[r²SCAN] ScNaSe2 in Pmmn: mean atomic volume = 23.0 Å³ per atom
[HSE06] Tl2AgVS4 in C2/c: theoretical band gap = 1.95 eV
[r2SCAN+rVV10] Mn4SrAs2Te2 in I4/mmm: mean atomic volume = 24.4 Å³ per atom
[AFQMC on cohesion (with the RPA's size correction)] AgRbH2 in I-42d: cohesive energy from auxiliary-field quantum Monte Carlo = 2.16 eV atom⁻¹, fraction of the cohesive energy due to electron correlation = 44 %